amorphous Ti36Si54C10 (a-Ti36Si54C10), formed by rapid cooling of the melt; DFT-PBEsol (remark: some light atoms bonded to each other; a learned potential made the glass); density: 4.01 g/cm3
Co (P63/mmc, #194), [0001]-oriented step edge on the (10-10) face, monolayer-high step on the unreconstructed (4-1-30) vicinal surface, 8.6 Å wide terraces with closely spaced top two planes, edge termination second lowest in PBEsol energy, with 5-fold coordinated Co as its least coordinated atom; r2SCAN+rVV10 on rescaled PBEsol geometries (remark: such dipoles came out smaller than the few measured ones); step dipole moment per repeat unit (positive when it reduces the work function): 0.342 D
O vacancy in the near-interface region of amorphous HfO2 on a single WS2 layer, at a depth of 6.1 Å in amorphous HfO2 from interface 2, 3-fold coordinated by Hf; HSE06+D3(BJ) (remark: one site in one model; one charge is only metastable; a nearby site is lower; a lower state of another sort isn't counted; not converged with the cell's size; a lower structure may be missing; this method missed its lab check; includes rebonding); optical charge transition level from +1 to +2 with respect to the VBM of single-layer WS2, positive upward: 1.09 eV; relaxation energy after the vertical transition from charge +1 to +2: 2.12 eV; offset ΔQ of the potential energy minima in the configuration coordinate diagram, +2/+1: 15.0 amu^½ Å
rutile GeO2 (P42/mnm, #136), Ga replacing Ge complexed with an O monovacancy, charge 0, spin 1/2, about Cs symmetry, nucleus: O with 3 Ge at 1.85 to 1.94 Å, 3.32 Å from the atom with the most spin, mean of 2 alike; DD-PBE0 on HSE06 geometries (remark: this charge is never the stable one); a_iso(¹⁷O): -17.5 MHz; ¹⁷O anisotropic hfi parameter (A∥ − a)/2: -3.05 MHz; nuclear quadrupole coupling constant of ¹⁷O: 7.56 MHz; integrated spin magnetization in the atom's Voronoi volume: 0.025 electrons